Computed values

At the DFT (r2SCAN) level, a Cd dopant on an Al site (next to 1 N) in trigonal Al3N2P (P3m1) (16.7% Cd-doped) shows a DOS within ~0.4 eV of EF of 0.145 states/eV per atom.